[r2SCAN on HSE06 geometries] rutile germanium dioxide, aluminum-vacancy pair (Al_Ge–V_O), charge 0, spin 1/2, about C2v symmetry, nucleus: O with 3 Ge at 1.87 to 1.93 Å, 1.87 Å from the atom with the most spin (remark: this charge is never the stable one): quadrupole coupling eQVzz/h of ¹⁷O = 8.88 MHz, net spin on the atom (in its Voronoi cell) = 0.109 electrons
[r2SCAN on HSE06 geometries] monoclinic HfO2 [P21/c], Rh on Hf's site, charge +1, spin 1, about C1 symmetry, nucleus: O with 1 Rh at 1.90 Å and 2 Hf at 2.09 to 2.17 Å, 1.9 Å from the atom with the most spin: quadrupole coupling eQVzz/h of ¹⁷O = -6.02 MHz, net spin on the atom (in its Voronoi cell) = 0.133 electrons
[PBEsol on HSE06 geometries] alpha-alumina, technetium incorporated on the aluminum sublattice (Tc_Al), charge +2, spin 1, about C1 symmetry, nucleus: O with 1 Tc at 1.87 Å and 3 Al at 1.91 to 2.11 Å, 1.87 Å from the atom with the most spin (remark: the sign means little, as η is near 1): quadrupole coupling eQVzz/h of ¹⁷O = 2.66 MHz
[r2SCAN on HSE06 geometries] quartz (silica) [P3₂21], hafnium-sulfur pair (Hf_Si–S_O), charge +1, spin 1/2, about C1 symmetry, nucleus: O with 2 Si at 1.60 to 1.62 Å, 3.05 Å from the atom with the most spin, the lower in isotropic coupling's size of 2 such: quadrupole coupling eQVzz/h of ¹⁷O = -5.03 MHz, net spin on the atom (in its Voronoi cell) = 0.028 electrons
[r2SCAN on HSE06 geometries] m-zirconia, aluminum-fluorine pair (Al_Zr–F_O), charge +1, spin 1/2, on the O site with 3 Zr at a mean 2.09 Å, about C1 symmetry, nucleus: O with 4 Zr at 2.15 to 2.32 Å, 2.55 Å from the atom with the most spin (remark: a lower, rearranged state exists): quadrupole coupling eQVzz/h of ¹⁷O = -0.90 MHz, net spin on the atom (in its Voronoi cell) = 0.024 electrons
[r2SCAN on HSE06 geometries] hexagonal lanthanum oxide, fluorine-germanium pair (F_O–Ge_La), charge +1, spin 1/2, on the O site with 6 La at a mean 2.73 Å, about Cs symmetry, nucleus: O with 1 Ge at 1.93 Å and 3 La at 2.50 to 2.58 Å, 1.93 Å from the atom with the most spin (remark: this charge is never the stable one): quadrupole coupling eQVzz/h of ¹⁷O = -4.53 MHz, net spin on the atom (in its Voronoi cell) = 0.138 electrons